[HSE06 on r²SCAN geometries] amorphous In-Ga oxide (In:Ga = 1:2), Ga atom (bonded to 5 O at 1.86 to 2.00 Å), defect-free, quenched sample 3 (remark: such values missed their lab check; a learned potential made the glass): quadrupole coupling C_Q of ⁷¹Ga = 10.9 MHz
[DFT (r2SCAN)] Ga₂O₃ with an amorphous structure, Ga atom (bonded to 4 O at 1.77 to 1.87 Å), quenched, defect-free, sample ID 8 (remark: such values missed their lab check; a learned potential made the glass): quadrupole coupling C_Q of ⁷¹Ga = 22.0 MHz, field-gradient asymmetry η = 0.50
[LAK on r²SCAN geometries] gallium zinc oxide (amorphous, 5 Ga per 1 Zn), Ga atom (bonded to 5 O; 2.62 Å from the defect) at an O vacancy (charge +2; the missing O was bonded to 3 Ga; nearest metals Ga at 1.8 Å, Ga at 1.9 Å, Ga at 2.6 Å, Ga at 3.2 Å and Ga at 3.3 Å) (remark: such values missed their lab check; a learned potential made the glass; includes a lasting rearrangement of the glass): quadrupole coupling C_Q of ⁷¹Ga = -24.8 MHz
[HSE06 on r²SCAN geometries] amorphous Ga-Zn oxide (Ga:Zn = 2:1), Ga atom (bonded to 4 O; 3.95 Å from the defect) at interstitial H (charge -1; as a hydroxyl; nearest metals Ga at 2.5 Å, Zn at 2.5 Å, Ga at 2.5 Å, Ga at 2.7 Å and Ga at 2.8 Å) (remark: such values missed their lab check; a learned potential made the glass; metals trap two of the electrons): quadrupole coupling C_Q of ⁷¹Ga = 12.2 MHz
[HSE06 on r²SCAN geometries] amorphous In-Ga-Zn-O (In:Ga:Zn = 2:3:1), Ga atom (neighbours O at 1.87, 1.87 and 1.88 Å; H at 1.58 Å; nearest metal Ga at 3.04 Å; 1.58 Å from the defect) at an O vacancy holding one H (charge +1; as H on metal; the missing O was bonded to 2 Ga and 1 Zn; nearest metals Ga at 1.7 Å, Zn at 2.2 Å, Ga at 2.2 Å, Zn at 2.8 Å and Ga at 3.2 Å) (remark: such values missed their lab check; a learned potential made the glass; includes a lasting rearrangement of the glass): quadrupole coupling C_Q of ⁷¹Ga = 18.9 MHz, field-gradient asymmetry η = 0.78
[HSE06 on r²SCAN geometries] amorphous In-Ga oxide (In:Ga = 1:5), Ga atom (bonded to 4 O; 3.84 Å from the defect) at an O vacancy holding one H (charge -1; as H on metal; the missing O was bonded to 3 Ga; nearest metals Ga at 1.8 Å, Ga at 1.8 Å, Ga at 2.0 Å, Ga at 3.3 Å and Ga at 3.6 Å) (remark: such values missed their lab check; a learned potential made the glass; metals trap two of the electrons, and in HSE06 such forms are almost never as stable as charge +1): quadrupole coupling C_Q of ⁷¹Ga = -20.0 MHz
[HSE06 on r²SCAN geometries] gallium zinc oxide (amorphous, 1 Ga per 2 Zn), Ga atom (bonded to 4 O; 3.62 Å from the defect) at an O vacancy (charge +2; the missing O was bonded to 4 Zn; nearest metals Zn at 1.9 Å, Zn at 2.1 Å, Zn at 2.4 Å, Zn at 3.0 Å and Zn at 3.3 Å) (remark: such values missed their lab check; a learned potential made the glass): quadrupole coupling C_Q of ⁷¹Ga = 19.3 MHz
[LAK on r²SCAN geometries] amorphous In-Ga-Zn-O (In:Ga:Zn = 1:3:2), Ga atom (bonded to 5 O; 3.18 Å from the defect) at an O vacancy with one H 3.8 Å away (charge -1; as H on metal; the missing O was bonded to 3 Ga; the metals nearest to the vacant site are Ga at 1.4 Å, In at 2.1 Å, Zn at 2.4 Å, Ga at 3.3 Å and Ga at 3.4 Å) (remark: such values missed their lab check; a learned potential made the glass; metals trap two of the electrons, and in HSE06 such forms are almost never as stable as charge +1): quadrupole coupling C_Q of ⁷¹Ga = 20.7 MHz
[HSE06 on r²SCAN geometries] amorphous Ga-Zn oxide (Ga:Zn = 1:1), Ga atom (bonded to 4 O; 3.91 Å from the defect) at interstitial H (charge -1; as H on metal; nearest metals Zn at 1.6 Å, Ga at 2.1 Å, Ga at 2.4 Å, Zn at 3.0 Å and Zn at 3.1 Å) (remark: such values missed their lab check; a learned potential made the glass; usually not the lowest form at this charge; the sign means little, as η is near 1): quadrupole coupling C_Q of ⁷¹Ga = 10.3 MHz
[DFT (r2SCAN)] amorphous In-Ga-Zn oxide (In:Ga:Zn = 1:4:1), Ga atom (bonded to 4 O at 1.81 to 1.92 Å) (the higher in coupling of 2 such), defect-free, quenched sample 7 (remark: such values missed their lab check; a learned potential made the glass): quadrupole coupling C_Q of ⁷¹Ga = 15.5 MHz, field-gradient asymmetry η = 0.51